1. RbLiZnS2 (C2/c): GGA-PBEsol static dielectric constant 9
2. Rh3P3ICl5 (P31m): MACE-MPA-0+D3(BJ) (machine-learned potential) formation energy per atom -0.8 eV atom⁻¹
3. FeSi (Pm-3m), -1% biaxial strain in the (111) plane: PET-MAD-S 1.6 (machine-learned potential) E(ε) − E(0) 3.349 meV per atom, avg. in-plane stress (+ = tension) -5.406 GPa
4. MgInAlO4 (R3m), +2% uniaxial strain along [0001]: r²SCAN atomic volume 11 Å^3/atom
5. Ti3MoCuNi (I4/mmm): WC electronic density of states near the Fermi level (within about 0.4 eV) 1.119 states/eV per atom
6. ScZrTi2P2 (I4mm): GGA-PBEsol atomic volume 16 Å^3/atom
7. TiSn2Se6 (C2/m), -3.6% uniaxial strain along [010]: LDA electronic density of states near the Fermi level (within about 0.2 eV) 0.288 states/eV per atom, E(ε) − E(0) 6.716 meV per atom, tension-positive uniaxial stress -2.743 GPa
8. Ba2CuNiGe6 (Amm2), at a pressure of 2 GPa: HSE electronic density of states near the Fermi level (within about 0.2 eV) 0.270 states/eV per atom
9. ordered HfS0.4Se1.2Te0.4 (P3m1): rVV10 atomic volume 26 Å^3/atom
10. ordered AlTe0.5Se0.5At (P-1): TASK (remark: doubtful) reciprocal of the direction-averaged inverse hole effective mass 0.750 mₑ
11. W2IrAg (Pmmm): r²SCAN ρ 17.98 g/cc, average nearest-neighbor distance ⟨dNN⟩ 2.680 Å, a 2.742 Å, b 4.110 Å, length of lattice vector c 5.475 Å, mean bond length between the W site and its 12 nearest neighbours 2.796 Å
12. ordered Hf0.75Zr0.25Cl2 (R3m): r²SCAN+D3(BJ) atomic volume 21 Å^3/atom
13. AgCu2AsO4 (I-42m): HSE (remark: doubtful: it relaxed to a cell whose proportions differ from the given one's by over 8%) formation energy per atom -0.7 eV atom⁻¹
14. MnHgSeTe (P3m1): HSE (remark: not the ground state) net magnetization 1.2 μ_B/atom
15. LaCu3Al2 (P6/mmm): HSE12s+SOC (remark: doubtful) electronic density of states near the Fermi level (within about 0.2 eV) 0.482 states/eV per atom
16. Pb5Se4Te (R-3m), +2% biaxial strain in the (0001) plane: SevenNet-0 (machine-learned potential) (remark: without LO-TO splitting) top zone-centre optical mode 133 1/cm
17. MnCoNi2Te8 (C2/m): rVV10 (remark: not the ground state) B0 44 GPa
18. Cu2CdSnS2TeSe (P1): MACE-MPA-0 (machine-learned potential) B0 50 GPa
19. Au2InZn3 (P-4m2), on the lattice of Au2InAl3: HSE calculated band gap 0.0 eV
20. YTi2Al6 (P6/mmm): HSE calculated band gap 0.0 eV
21. MnZn2CoSe4 (P-42m), [001] axis strained uniaxially by +0.75%: MACE-MPA-0 (machine-learned potential) (remark: doubtful: it relaxed to a cell whose proportions differ from the given one's by over 8%) atomic volume 23 Å^3/atom
22. ordered In0.25Ga0.5Al0.25As0.5P0.5 (P2): r²SCAN ρ 4.482 g/cc, average nearest-neighbor distance ⟨dNN⟩ 2.427 Å, a 5.667 Å, b 5.671 Å, length of lattice vector c 5.685 Å, angle between the a and c axes of the conventional cell 90.16 degrees
23. LuPdP (Amm2): HSE12s electronic density of states near the Fermi level (within about 0.4 eV) 0.274 states/eV per atom
24. Pb3Ge3S2Se2Te2 (Cm), in the Sn3Ge3S2Se2Te2 lattice: GGA-PBEsol (remark: without LO-TO splitting) top zone-centre optical mode 235 1/cm